Simulation summary

We ran PBE on Mn3Co2O5 (R-3m) and found that its volume is 10.1 Å³/atom.
We ran PBE on ordered Ta0.5Nb0.5P (Pmm2) (under +1.8% shear between [001] and [010]) (remark: doubtful) and found that its mean Fermi velocity is 3.386 10⁵ m/s.